compound, space group, system, functional, remark, result
wurtzite HgTe, "P63mc, No. 186", -, PET-OMat-S+D3(BJ) (machine-learned potential), -, energy relative to the P42/mnm structure -48.62 meV/atom
ordered Na0.8Li0.2I, "R-3m, No. 166", (11-20) in-plane biaxial strain of +2%, HSE, -, "calculated smallest direct gap 4.559 eV; energy relative to the unstrained cell 2.314 meV/atom; mean in-plane stress, positive in tension 0.561 GPa"
LiCo2IO6, "R3, No. 146", (10-10) in-plane biaxial strain of -0.75%, HSE, -, lattice constant c 12.74 Å; density 5.982 g/cm³; mean distance to the nearest neighbour 1.929 Å; shortest distance from Li to its first shell of neighbours 2.133 Å; longest distance from Li to its first shell of neighbours 2.207 Å; strain normal to the (10-10) plane 0.580 %
Cs3ReH6, "Fm-3m, No. 225", -, PET-OMat-S (machine-learned potential), -, formation energy -0.06 eV/atom
SnPbSeTe, "R3m, No. 160", -, HSE, doubtful: it includes the strain energy of another functional's geometry, formation energy -0.43 eV/atom
CdMnS2, "Cm, No. 8", "+1% (100) biaxial strain, out-of-plane dimension fixed", SCAN, -, largest spin moment on one atom 4.317 μB
ordered In0.5Al0.5P0.5Sb0.5, "P3m1, No. 156", -, PBEsol+D3, -, volume 27.1 Å³/atom
VSn3SSe7, "P3m1, No. 156", -, rVV10, -, magnetic moment 0.10 μB/atom
VSb3Se8, "R-3m, No. 166", -, HSE06+D3(BJ), -, magnetic moment 0.17 μB/atom
Ba4SiF4, "C2/m, No. 12", -, GGA-PBEsol, -, mean distance from the F site to its first shell of neighbours 2.796 Å
Ti8Fe6IrRh, "I4/mmm, No. 139", -, r²SCAN, doubtful, transverse speed of sound in a polycrystal 3.269 km/s; elastic Debye temperature 451.6 K
Co2Pt2Ni3Al7, "P4/mmm, No. 123", -, SevenNet-0 (machine-learned potential), -, volume 12.7 Å³/atom
Ti2CoN2, I4/mmm, -, r²SCAN, -, density of states within about 0.2 eV of the Fermi level 0.266 states/eV per atom; spin polarisation near the Fermi level 67.54 %
Nb3Co, P4/mmm, -, MACE-MPA-0 (machine-learned potential), -, volume 16.4 Å³/atom
SiBr4, "C2/c, No. 15", P = 8 GPa, SCAN0, -, calculated smallest direct gap 6.386 eV
ordered Mg0.4Zn0.6Se0.8Te0.2, "Imm2, No. 44", -, MACE-MPA-0 (machine-learned potential), without LO-TO splitting, highest zone-center phonon 299 cm-1